First-principles data

Calculations on C11H15N5O3S (space group P2_1) with r2SCAN+SOC yield a r2SCAN gap with the coupling of 3.39 eV.

With r2SCAN+SOC, we obtain for Rb8OBr3Cl3 (space group R-3m) a r2SCAN gap with the coupling of 2.10 eV.

Calculations on PtGe2Te2Se2 (space group C2/m) with r2SCAN+SOC yield a r2SCAN gap with the coupling of 0.12 eV.

Calculations on K3TaPo3Se (space group R3m) with r2SCAN+SOC yield a r2SCAN gap with the coupling of 0.88 eV.

Calculations on Ag2CdF4 (space group Cmmm) with r2SCAN+SOC yield a r2SCAN gap with the coupling of 0.88 eV.

Calculations on Mg(AsF6)2 (space group P-1) with r2SCAN+SOC yield a r2SCAN gap with the coupling of 6.13 eV.

Calculations on Rb2CuRhF6 (space group Fm-3m) with r2SCAN+SOC yield a r2SCAN gap with the coupling of 0.75 eV.

Calculations on Rb2Ca2O3 (space group P2_1/c) with r2SCAN+SOC yield a r2SCAN gap with the coupling of 3.04 eV.